Simulation summary

With HSE06, we obtain for C3H6NO5PZn (P2_1/c, no. 14) a calculated band gap Eg of 6.58 eV.
Calculations on K3Pb2S6U (C2/m, no. 12) with HSE06 yield a calculated band gap Eg of 2.25 eV.
With r2SCAN, we obtain for ordered Y2Ge0.25Si0.75Se (R-3m, no. 166) a calculated band gap Eg of 0.00 eV.
With HSE06, we obtain for GaNi2SSe2 (Cc, no. 9) a calculated band gap Eg of 0.83 eV.
With HSE06, we obtain for C11H12F2N4O3 (P2_1, no. 4) a calculated band gap Eg of 4.32 eV.
Calculations on Cu3GeSr (P4/nmm, no. 129) with r2SCAN yield a calculated band gap Eg of 0.00 eV.
Calculations on K4PbO4 (P-1) with r2SCAN yield a calculated band gap Eg of 2.24 eV.
Calculations on Ba2In2Sb3 (C2/m, no. 12) with HSE06 yield a calculated band gap Eg of 0.00 eV.
Calculations on C14H4O6 (P2_1/c, no. 14) with r²SCAN+rVV10 yield a calculated band gap Eg of 1.88 eV.
With HSE06, we obtain for CsRbPaO4 (I4mm) a calculated band gap Eg of 0.58 eV.
With HSE06, we obtain for CaS4SiSn (P2_1/m, no. 11) a calculated band gap Eg of 2.57 eV.
With HSE06, we obtain for Nd2S5Sn (Pbam, no. 55) (remark: 4f levels left out) a calculated band gap Eg of 0.63 eV.